DFT results

| Compound | Space group | Case | Functional | Remark | Calculated VBM–CBM gap [eV] |
|---|---|---|---|---|---|
| NbTa3K4O12 | Im-3m, No. 229 | +2% (111) biaxial strain, out-of-plane dimension fixed | HSE12 | - | 3.57 |
| SnGaTi4 | P-6m2, No. 187 | +1% (0001) biaxial strain, out-of-plane dimension fixed | MS-PBEl | - | 0.00 |
| Ni3Pd3Fe2 | Pmmm, No. 47 | -2% isotropic strain within the (001) plane | HISS | - | 0.00 |
| InGa4P4Sb | Imm2 | +1% biaxial strain in the (001) plane | LDA | doubtful: the gap is so narrow that the bands may be crossed or inverted | 0.07 |
| Re5Mo3 | P4/mmm, No. 123 | - | MVS | - | 0.00 |
| Al2Ga3AsNP3 | C222_1, No. 20 | +1.5% (001) biaxial strain, out-of-plane dimension fixed | PBEsol | - | 0.96 |
| InSbTe2 | P4/mmm, No. 123 | - | WC | - | 0.00 |
| AlCo3Mn2 | Cmmm, No. 65 | - | r²SCAN | - | 0.00 |
| HgMg2S2Te | Cmc2_1, No. 36 | - | HSE06 | - | 2.48 |
| CdPb6Se7 | I4/mmm, No. 139 | - | HSE06 | - | 0.97 |
| NaClF6 | R-3, No. 148 | - | HSE06 | - | 4.16 |
| LiRb2NF6 | Fm-3m, No. 225 | - | HSE06 | - | 4.09 |
| TaS2 | R-3m, No. 166 | pressure: 6 GPa | M06-SX | - | 0.00 |
| HfCo2Si2 | I4/mmm, No. 139 | [110] axis strained uniaxially by +1% | HSE06 | - | 0.00 |
| RaAg2SiS4 | I222 | on the lattice of RaAg2SiSe4 | r²SCAN | - | 1.42 |
| InAuZr | P-42m, No. 111 | - | HSEsol | - | 0.00 |